* Na2BaNiO4 (space group I-42m): r²SCAN+U volume 14 Å³ per atom
* BaTi6S8 (space group R-3), no spin: PBE formation energy -1.4 eV per atom
* monoclinic intermetallic MnNi2Zn2 (space group P2/m): r2SCAN formation energy -0.2 eV per atom
* tetragonal intermetallic Mn2Ni4GaAl (space group P4/mmm): r2SCAN formation energy -0.4 eV per atom